Calculated properties

Crystal; Case; Method; Remark; Final-state (screening) contribution to the O 1s binding energy shift from the substrate line [eV]
(0001)-oriented wurtzite-phase ZnO, surface-hydroxylated to 5.6 bridging OH groups/nm²; "surface O atom (bonded to Mo of the adsorbate; 0.6 Å above the adsorbate-free surface's top heavy atom) beside intact adsorbed MoF6, at a coverage of 0.92/nm²"; r²SCAN ΔSCF on r²SCAN+rVV10 geometries; "its lab check passed, but had no case like this; the slab has an unscreened polarization field; partly dissociated, with a bond stretched by over 18%; a bond of the surface opens; less sure, as electrons probably drifted into a level that the hole pulls down"; 0.09